compound	method	formation energy per atom [eV atom⁻¹]
gamma-Be2BO3F	r2SCAN	-3.01